First-principles data

## As1 Cd1 P1 Si1 (I212121), point defect As_Si
r²SCAN with HSE06 band edges results
spectral width of the emission at room temperature (h⁺ capture, initial q = 0): 0.25 eV

## Cl6 Cs2 Ge1 (Fm-3m), point defect As_Ge
r²SCAN+rVV10 with HSE06 band edges results
luminescence band width at room temperature for capture of an electron by the defect with charge +1: 0.52 eV